Task: estimate the rev-vdW-DF2//r2SCAN+rVV10 result for initially bare AlN(10-10), after replacing 3.2 N per nm² by 3 Cl each (0.93 nm² cell).
Answer: shift of the vacuum level from the unmodified surface (against the potential deep in the slab) 1.68 eV

Q: What does rev-vdW-DF2//r2SCAN+rVV10 give for β-Si3N4(0001) with 6.0 NH2 per nm² and 6.0 NH per nm², after exchanging 4.0 NH2 per nm² for Cl (1.50 nm² cell)?
A: The shift of the vacuum level from the unmodified surface (against the potential deep in the slab) is 1.52 eV.

Q: What does RPBE//r2SCAN+rVV10 give for α-cristobalite SiO2(101) with an initial single-silanol density of 4.9 nm⁻², following HF adsorption at 0.6 nm⁻² (1.63 nm² cell)?
A: The shift of the vacuum level from the unmodified surface (against the potential deep in the slab) is 0.15 eV.

Q: What does HSE06//r2SCAN+rVV10 give for (111)-oriented bixbyite Y2O3 hydroxylated to 3.1 bridging OH per nm² and then covered with 4.1 adsorbed HF per nm² (1.94 nm² cell)?
A: The shift of the vacuum level from the unmodified surface (against the potential deep in the slab) is -0.15 eV.

Task: estimate the RPBE//r2SCAN+rVV10 result for anatase TiO2(101) with 3.4 HF per nm² adsorbed on the clean surface (1.16 nm² cell) (remark: a rebuilt layer, which a real surface needn't reach).
Answer: shift of the vacuum level from the unmodified surface (against the potential deep in the slab) 0.15 eV

Task: estimate the rev-vdW-DF2//r2SCAN+rVV10 result for hydroxylated rutile SnO2(110), with 4.7 terminal OH and 4.7 bridging OH per nm², after adsorbing 1.6 HF per nm² (1.29 nm² cell) (remark: sensitive to the slab's thickness).
Answer: shift of the vacuum level from the unmodified surface (against the potential deep in the slab) -0.08 eV

Q: What does r2SCAN+rVV10 give for the H-capped Si(100)-(2×1) dimer surface, one H per dimer atom, after Br substitution of 3.4 H per square nanometre (1.18 nm² cell) (remark: this method missed its lab check on level shifts)?
A: The shift of the vacuum level from the unmodified surface (against the potential deep in the slab) is 0.65 eV.

Task: estimate the r2SCAN+rVV10 result for a rearranged model of OH-containing a-Ta2O5 with HF adsorbed at an areal density of 0.8 nm⁻² (1.27 nm² cell) (remark: one patch of a glass that a learned potential made).
Answer: shift of the vacuum level from the unmodified surface (against the potential deep in the slab) 0.33 eV

Q: What does rev-vdW-DF2//r2SCAN+rVV10 give for HfO2(-111) (monoclinic, initially bare) after O → S substitution at 6.9 nm⁻² (1.31 nm² cell) (remark: a rebuilt layer, which a real surface needn't reach)?
A: The shift of the vacuum level from the unmodified surface (against the potential deep in the slab) is 0.89 eV.

Q: What does RPBE//r2SCAN+rVV10 give for F-substituted a-InGaZnO4 (initially bare, 3.4 O nm⁻² replaced, 2 F for each) (1.16 nm² cell) (remark: a rebuilt layer, which a real surface needn't reach; one patch of a glass that a learned potential made)?
A: The shift of the vacuum level from the unmodified surface (against the potential deep in the slab) is 0.82 eV.

Task: estimate the r2SCAN+rVV10 result for HBr/m-ZrO2(-111) at a coverage of 6.8 HBr per nm², starting from the clean surface (1.33 nm² cell) (remark: a rebuilt layer, which a real surface needn't reach).
Answer: shift of the vacuum level from the unmodified surface (against the potential deep in the slab) 1.64 eV

Task: estimate the r2SCAN+rVV10 result for initially bare wurtzite ZnO(10-10) with 0.7 O per 100 Å² each replaced by 2 Br (1.34 nm² cell).
Answer: shift of the vacuum level from the unmodified surface (against the potential deep in the slab) 0.26 eV

Task: estimate the rev-vdW-DF2//r2SCAN+rVV10 result for GaN(0001), with OH on three in four of the top Ga atoms and H2O on the rest, after adsorbing 3.8 HF per nm² (1.05 nm² cell) (remark: a rebuilt layer, which a real surface needn't reach; the polar slab has an unscreened field; the starting surface has a lower form).
Answer: shift of the vacuum level from the unmodified surface (against the potential deep in the slab) 0.67 eV

Q: What does HSE06//r2SCAN+rVV10 give for Si0.5Ge0.5(100)-(2×1) with one Cl per dimer atom, after F substitution of 0.8 Cl per nm² (1.23 nm² cell) (remark: one random arrangement of the alloy; r2SCAN+rVV10 missed its lab check on level shifts)?
A: The shift of the vacuum level from the unmodified surface (against the potential deep in the slab) is 0.07 eV.

Task: estimate the RPBE//r2SCAN+rVV10 result for initially bare C-type (bixbyite) In2O3(111) after 2-for-1 substitution of Br for O at 6.8 O sites per square nanometer (1.78 nm² cell) (remark: a rebuilt layer, which a real surface needn't reach).
Answer: shift of the vacuum level from the unmodified surface (against the potential deep in the slab) 1.38 eV

Task: estimate the rev-vdW-DF2//r2SCAN+rVV10 result for a single-layer MoS2 sheet with 2.9 sulfur atoms removed per square nanometer and 2 O put in place of each (1.40 nm² cell) (remark: a rebuilt layer, which a real surface needn't reach; this coverage is unstable against its neighbours, or a lower structure was missed).
Answer: shift of the vacuum level from the unmodified surface (against the potential deep in the slab) 0.26 eV